Computed values

Calculations on IrCS4 (P21/c) (+1.5% uniaxial strain along [100]) with PET-MAD-S 1.6 (machine-learned potential) yield a total energy per atom referenced to zero strain of 1.391 meV per atom and a uniaxial stress σ (positive in tension) of 1.658 GPa. With PBE, we obtain for monoclinic Co2 Fe3 Pd5 (C2/m, No. 12) (+1.6% biaxial strain in the (100) plane, other dimensions held) (remark: doubtful) a total energy per atom referenced to zero strain of 8.065 meV per atom. With PBEsol, we obtain for cubic germanium nitride (I-43d, No. 220) (-1.2% uniaxial strain along [110]) a total energy per atom referenced to zero strain of 1.358 meV per atom and a uniaxial stress σ (positive in tension) of -3.068 GPa. With SevenNet-l3i5 (machine-learned potential), we obtain for orthorhombic Au1 I1 Te2 (Pmma, No. 51) (-1% biaxial strain in the (001) plane) a total energy per atom referenced to zero strain of 0.550 meV per atom and an average in-plane stress (tensile positive) of -0.266 GPa.